Calculated properties

Compound  Space group  System  Functional  Remark  Result  experiment
Ta2RuPt  I4/mmm, No. 139  -  DFT (r2SCAN)  -  E_form -0.52 eV per atom  -
Y2Ir3AuSi4  C222, No. 21  neutral silicon antisite on the gold site (Si(Au)), supercell of 40 atoms  DFT-PBEsol  -  electronic density of states near the Fermi level (within about 0.4 eV) 0.509 states/eV per atom  -
Hf4ZrBN4  I4/m, No. 87  -  DFT-PBEsol  -  atomic volume 11.9 A^3/atom  -
manganese metal  R-3m, No. 166  -  hybrid DFT (HSE06)  -  computed band gap 0.00 eV  Mn (phase not stated): band gap 0 eV (a metal, no gap)
PdAu4Ag4(0 0 1) surface  I4/mmm, No. 139  film thickness 6.0 Å  hybrid DFT (HSE06)  -  computed band gap 0.00 eV  -
titanium aluminum carbide 312 MAX phase  -  antimony at the titanium position (Sb(Ti)) (3-fold site), 1 out of 24  DFT-PBEsol  -  electronic density of states near the Fermi level (within about 0.4 eV) 0.334 states/eV per atom  -
Rh2In2Sn  -  (10-10)-oriented film, thickness: approx. 8 Å, indexing: ordered cell, substitution: Ga for outermost In  DFT-PBEsol  -  computed band gap 0.00 eV  -
Sc3RhGa3Si2  P-62m  (10-10) surface, 17.0 Å film  hybrid DFT (HSE06)  -  electronic density of states near the Fermi level (within about 0.2 eV) 0.258 states/eV per atom  -
RhNiCu2  I-4m2, No. 119  -  DFT (r2SCAN)  -  E_form 0.05 eV per atom  -
beta-mercuric sulfide  -  silver at the mercury position (Ag(Hg)), 1 out of 27  r2SCAN+D3(BJ)  -  ΔE_sub 0.82 eV  -
CaPtAl  P4/nmm, No. 129  -  MS0  doubtful: it includes the strain energy of another functional's geometry  E_form -0.99 eV per atom  -
Ca4MgAg5  P4/mmm, No. 123  -  DFT (LDA)  -  electronic density of states near the Fermi level (within about 0.4 eV) 0.559 states/eV per atom  -
LaRu2GeSi  I4mm, No. 107  -  PET-MAD-S 1.6 (machine-learned potential)  without LO-TO splitting  highest Γ-point phonon frequency 342 cm⁻¹  -
Ru3CoNi2Al6  I4/mmm, No. 139  neutral ruthenium antisite on the aluminum site (Ru(Al)) (8-fold site), pure-element reservoirs, 24-atom supercell  MACE-MPA-0 (machine-learned potential)  -  formation enthalpy 2.77 eV  -
LiMgFeO3  C2, No. 5  neutral iron vacancy defect (Vac(Fe)), supercell of 36 atoms  mBEEF  -  total magnetic moment per cell 2 μ_B; maximum local spin moment 4.024 μ_B  -
Pd4Ag  R-3m  (10-11) surface, 7.1 Å film  BEEF-vdW  doubtful: it includes the strain energy of another functional's geometry  surface energy per unit area 1.39 J/m^2  -